Computed values

formula & symmetry & case & functional & density of states within about 0.4 eV of the Fermi level [states/eV per atom] \\
\hline
C1 Ga2 Mo2 & P6_3/mmc & Al(Mo), on 1 of 16 sublattice sites & HSEsol & 0.288 \\